Calculated properties

Si(001) 2x1 (rest of the surface covered with Cl), reaction SbH3(g) → SbH2* + H* (dissociative adsorption) at the two atoms of one dimer (bare Si and bare Si), 2.36 nm² cell | HSE06-D3(BJ)//r2SCAN+rVV10 (remark: its k-points omit Γ, so the gap may be too wide) | calculated thin-slab band gap including surface states before the reaction 1.56 eV | vacuum-referenced highest occupied level of the unreacted slab -6.32 eV | slab ε$_{LUMO}$ referenced to the vacuum level (before reaction) -4.76 eV | calculated gap between the highest occupied and lowest unoccupied levels of the thin slab at the transition state (surface states included) 1.76 eV | calculated thin-slab E$_{g}$ including surface states in the adsorbed-product state 2.29 eV
α-cristobalite SiO2(101) with 4.9 single silanols per nm², etch step (*O)3SiF + PF5(g) → (*O)2SiF2 + *OPF4 (PF5 breaking the Si-O back bond), 1.63 nm² cell | HSE06-D3(BJ)//r2SCAN+rVV10 | calculated band gap of the thin slab before the reaction step, including surface states 7.75 eV | vacuum-aligned HOMO level of the starting slab -9.15 eV | position of the slab's lowest empty level prior to reaction, with the vacuum level set to zero -1.40 eV | calculated gap between the highest occupied and lowest unoccupied levels of the thin slab at the TS, including surface states 7.66 eV | calculated E$_{g}$ of the thin slab with adsorbed products, surface states included 7.78 eV
a-Si$_{3}$N$_{4}$ (4.3 F nm⁻², 4.3 NH nm⁻²), etch step (*N)SiF3 + HF(g) + HF(g) → *NH + HF(g) + SiF4(g) (HF breaking the last Si-N back bond, with a second HF as the proton's relay; once the site has reacted with 2 HF), at the Si that starts bonded to F at 1.57, F at 1.57, F at 1.58 and N at 1.68 Å, whose 1.68 Å bond breaks, 1.16 nm² cell | HSE06-D3(BJ)//r2SCAN+rVV10 (remark: its edge-sharing tetrahedra may be unusually reactive; one patch of a glass that a learned potential made; one site of one small amorphous model; the reference surface relaxed to a lower form; the surface is metastable, as it has a lower form) | calculated gap between the highest occupied and lowest unoccupied levels of the thin slab, surface states included, after the step and loss of any gaseous product 5.07 eV | vacuum-aligned highest occupied level of the product slab, free of gaseous products -6.41 eV | slab LUMO energy vs. vacuum after reaction, with any gas-phase product removed -1.34 eV
H-covered Si$_{0.5}$Ge$_{0.5}$(100) surface (2×1, 1 H on each dimer atom), etch step (*Ge)(*GeH)(*Si)SiH + HF(g) → (*GeH)(*Si)SiHF + *GeH (HF breaking the Si-Ge back bond), at the Si that starts bonded to H at 1.49, Si at 2.36, Ge at 2.40 and Ge at 2.45 Å, whose 2.40 Å bond breaks, 1.22 nm² cell | HSE06-D3(BJ)//r2SCAN+rVV10 (remark: its k-points omit Γ, so the gap may be too wide; one random arrangement of the alloy) | calculated band gap of the thin slab before the reaction step, including surface states 2.07 eV | vacuum-aligned HOMO level of the starting slab -5.26 eV | position of the slab's lowest empty level prior to reaction, with the vacuum level set to zero -3.19 eV | calculated gap between the highest occupied and lowest unoccupied levels of the thin slab at the TS, including surface states 2.01 eV | calculated E$_{g}$ of the thin slab with adsorbed products, surface states included 2.16 eV
germanium (100) surface in the 2×1 reconstruction with one hydrogen atom at each end of every dimer, etch step (*Ge)2(*GeH)GeH + H2O(g) → (*Ge)2GeH(OH) + *GeH2 (H2O breaking the Ge-Ge dimer bond), 1.28 nm² cell | HSE06-D3(BJ)//r2SCAN+rVV10 (remark: its k-points omit Γ, so the gap may be too wide) | calculated band gap of the thin slab before the reaction step, including surface states 1.74 eV | vacuum-aligned HOMO level of the starting slab -5.11 eV | position of the slab's lowest empty level prior to reaction, with the vacuum level set to zero -3.37 eV | calculated gap between the highest occupied and lowest unoccupied levels of the thin slab at the TS, including surface states 1.72 eV | calculated E$_{g}$ of the thin slab with adsorbed products, surface states included 1.85 eV
slab of AlN(10$\bar{1}$0) with one OH adsorbed at each top-layer Al site and one H at each top-layer N site, etch step *Al + *OH + HCl(g) → *Al-Cl + H2O(g) (HCl turning OH into H2O), 0.93 nm² cell | r2SCAN+rVV10 (remark: the surface is metastable, as it has a lower form) | calculated band gap of the thin slab before the reaction step, including surface states 5.09 eV | calculated gap between the highest occupied and lowest unoccupied levels of the thin slab, surface states included, after the step and loss of any gaseous product 5.12 eV